Computed values

Co2Hf3Si4 (space group C2/m, #12); r2SCAN; lattice parameter along the a axis: 9.818 angstrom; cell parameter along the b axis: 3.853 angstrom; unit-cell parameter c: 7.425 angstrom; ρ_calc: 9.537 g/cm³; mean NN distance: 2.396 angstrom; interaxial angle β in the conventional cell: 108.4 degrees
PtTe2 (space group P-3m1), Sn substituting for Te, 5.56% Sn; r2SCAN; lattice parameter along the a axis: 4.052 angstrom; unit-cell parameter c: 5.396 angstrom; ⟨d_NN⟩ (dopant site, 3-fold coordination): 2.747 angstrom; ΔV_atom/V_atom: -1.854 %
TiGeO4 (space group Pmmm, #47), Hf at the Ti position (site 1 of 2), sublattice concentration 1/8; r2SCAN; lattice parameter along the a axis: 2.920 angstrom; cell parameter along the b axis: 6.414 angstrom; unit-cell parameter c: 6.427 angstrom; ⟨d_NN⟩ (dopant site, 6-fold coordination): 2.037 angstrom; ΔV_atom/V_atom: 1.434 %
YRuGa (space group P-6m2); r2SCAN; lattice parameter along the a axis: 4.330 angstrom; unit-cell parameter c: 3.601 angstrom
Ba3Fe2InO9 (space group P-3m1), Zn substituting for Fe, 1 in 4; r2SCAN; lattice parameter along the a axis: 5.674 angstrom; unit-cell parameter c: 7.033 angstrom; ⟨d_NN⟩ (dopant site, 6-fold coordination): 2.081 angstrom; ΔV_atom/V_atom: 1.389 %
bismuth tungsten oxide (space group P42/mnm, #136), N at the O position (2-fold site), sublattice concentration 1/24; r2SCAN; lattice parameter along the a axis: 5.012 angstrom; unit-cell parameter c: 10.38 angstrom; ⟨d_NN⟩ at the dopant site: 1.833 angstrom; ΔV_atom/V_atom: -0.638 %
VRh (space group P4/mmm), Nb substituting for Rh, 1 in 16; r2SCAN; lattice parameter along the a axis: 2.736 angstrom; unit-cell parameter c: 3.633 angstrom; ⟨d_NN⟩ (dopant site, 12-fold coordination): 2.777 angstrom; ΔV_atom/V_atom: 1.501 %
V12SnGe3 (space group Pmmm, #47); r2SCAN; lattice parameter along the a axis: 4.767 angstrom; cell parameter along the b axis: 4.811 angstrom; unit-cell parameter c: 9.567 angstrom
titanium disulphide (space group I41/amd, #141), Ga at the Ti position, sublattice concentration 1/8; r2SCAN; lattice parameter along the a axis: 6.946 angstrom; unit-cell parameter c: 9.833 angstrom; ⟨d_NN⟩ (dopant site, 6-fold coordination): 2.460 angstrom; ΔV_atom/V_atom: 0.467 %
La4SnAsS2 (space group P2/m, #10); r2SCAN; lattice parameter along the a axis: 7.495 angstrom; cell parameter along the b axis: 4.377 angstrom; unit-cell parameter c: 7.589 angstrom
HfSnS2Te2 (space group P3m1, #156); r2SCAN+D3(BJ); lattice parameter along the a axis: 3.827 angstrom; unit-cell parameter c: 25.52 angstrom
hexagonal gadolinium indate, Cd at the In position, sublattice concentration 1/6; PBEsol; lattice parameter along the a axis: 6.342 angstrom; unit-cell parameter c: 12.28 angstrom; ⟨d_NN⟩ (dopant site, 5-fold coordination): 2.189 angstrom; ΔV_atom/V_atom: 0.161 %